Simulation summary

AuPdRhZr in Pmmm, No. 47, +1.6% uniaxial strain along [010], other dimensions held by DFT-r2SCAN (remark: without LO-TO splitting) -> highest-frequency Γ mode without LO–TO splitting 187 cm⁻¹